Calculated properties

## β-silicon carbide, gallium-on-carbon substitution (Ga_C)
DD-RSH-CAM results
remark: this method missed its lab check
(+1/+2) charge transition level above the VBM: 0.96 eV
(+1/+2) charge transition level below the CBM: 1.49 eV
(0/+1) charge transition level above the VBM: 1.37 eV
(0/+1) charge transition level below the CBM: 1.07 eV
(-1/0) charge transition level above the VBM: 1.84 eV
(-1/0) charge transition level below the CBM: 0.61 eV
experiment: SiC (3C, F-43m): defect level above the valence band 343 meV (for Ga, 4 K, acceptor, photoluminescence), defect level above the valence band 0.344 eV (for Ga, 300 K, acceptor)

## monoclinic hafnium oxide, nickel-on-hafnium substitution (Ni_Hf), total spin moment of 1 μB in the -1 charge state and 2 μB in the -2 charge state
HSE06 results
remark: the spin is unsure
(-2/-1) charge transition level above the VBM: 1.46 eV
(-2/-1) charge transition level below the CBM: 4.26 eV